First-principles data

## GaN, Ga-site Ca paired with Ga-site Ca, charge -1, spin 1/2, about Cs symmetry, nucleus: Ca with 5 N at 2.20 to 2.93 Å, part of the defect, 2.29 Å from the atom with the most spin
r²SCAN on HSE06 geometries results
remark: the isotropic part lacks core polarization
isotropic ⁴³Ca hyperfine coupling a: 2.03 MHz
axial ⁴³Ca hyperfine coupling b (A∥ = a + 2b): -1.92 MHz

## reaction of the HF2⁻ anion with SiF3–NHCH3 (model compound for SiCN) that cleaves the Si–N linkage in water, associative attack at 1 molar etchant, with 3 more water molecules included explicitly
LC-ωPBE-D3(BJ)/SMD//B3LYP-D4 results
remark: this method missed its lab check; the change with temperature is unreliable; ωB97M-V's Si-N barriers are far below those from measured etch rates
log10 of the Eyring rate per bond in s⁻¹ (80 °C, 1 mol/L of etchant): 3.3

## aqueous Si-N bond-breaking etch reaction between two HF molecules and the Si(NHSiH3)(NH2)2-NH2 cluster model of SiN_x, associative mechanism, 3 additional explicit waters, preformed etchant complex at 1 mol/L
ωB97M-V/SMD//B3LYP-D4 results
remark: this method missed its lab check
electronic energy of the third transition state relative to the separated reactants (Si-O forms and H transfer): -126.3 kJ/mol
electronic energy of the fourth intermediate relative to the separated reactants (adduct): -146.0 kJ/mol
electronic energy of the fifth intermediate relative to the separated reactants (adduct): -141.2 kJ/mol
electronic energy of the fourth transition state relative to the separated reactants (H transfer): -121.6 kJ/mol
electronic energy of the sixth intermediate relative to the separated reactants (adduct): -212.7 kJ/mol
electronic energy of the fifth transition state relative to the separated reactants (Si-N breaks): -167.8 kJ/mol

## near-interface V_O, amorphous Al2O3 on 1L MoS2, 3.7 Å inside amorphous Al2O3 from interface 1, site coordinated by 3 Al, Fermi level at the valence band maximum of single-layer MoS2, relative to O2 molecules
HSE06+D3(BJ) results
remark: one site in one model; not converged with the cell's size; not checked against measurements
formation energy (charge +1): 4.36 eV